When Mo(CO)4* dissociation into Mo(CO)3* and CO* on Mo(110) is calculated with harmonic transition-state theory on rev-vdW-DF2 (remark: this method missed its lab check on barriers), the log10(k_1/s⁻¹), forward step, T = 200 °C is 11.0, the log10(k_1/s⁻¹), forward step, T = 300 °C is 11.4, the log10(k_1/s⁻¹), forward step, T = 400 °C is 11.7 and the log10 of the reverse rate constant in s⁻¹ at 300 °C, per site at unit coverages is 8.3.
When the dissociation step *CH3C(C)CHC(C)CH3 → *CH3C(C)CHCCH3 + *C on the (0001) facet of Ru is calculated with harmonic transition-state theory on RPBE//rev-vdW-DF2, the log10(k_1/s⁻¹), forward step, T = 200 °C is -4.0, the log10(k_1/s⁻¹), forward step, T = 300 °C is -1.0, the log10(k_1/s⁻¹), forward step, T = 400 °C is 1.1 and the log10 of the reverse rate constant in s⁻¹ at 300 °C, per site at unit coverages is 3.8.
When CH3CO* dissociation into CH3* and CO* on Rh(111) is calculated with harmonic transition-state theory on optB88-vdW//rev-vdW-DF2 (remark: the same calculation in rev-vdW-DF2 missed its lab check on barriers), the log10(k_1/s⁻¹), forward step, T = 200 °C is 0.9, the log10(k_1/s⁻¹), forward step, T = 300 °C is 2.9, the log10(k_1/s⁻¹), forward step, T = 400 °C is 4.4 and the log10 of the reverse rate constant in s⁻¹ at 300 °C, per site at unit coverages is -0.8.
When SiHF3_ad → SiHF2_ad + F_ad on PtSi (011) (Si-terminated, axes b < a < c) is calculated with harmonic transition-state theory on optB88-vdW//rev-vdW-DF2 (remark: the same calculation in rev-vdW-DF2 missed its lab check on barriers), the log10(k_1/s⁻¹), forward step, T = 200 °C is 2.6, the log10(k_1/s⁻¹), forward step, T = 300 °C is 4.2, the log10(k_1/s⁻¹), forward step, T = 400 °C is 5.3, the log10 of the reverse rate constant in s⁻¹ at 300 °C, per site at unit coverages is -3.3 and the log₁₀ of the surface reaction probability per collision from the gas phase at 300 °C is -8.7.